Simulation summary

## ScInGaN₃ in P3m1, -2.4% equibiaxial strain in (101̄0), other strain components zero
SCAN results
remark: doubtful
directional harmonic mean hole mass ⟨1/mh*⟩⁻¹: 0.658 m₀

## PtNiSi in P6₃/mmc
SevenNet-l3i5 (machine-learned potential) results
bulk modulus: 235 GPa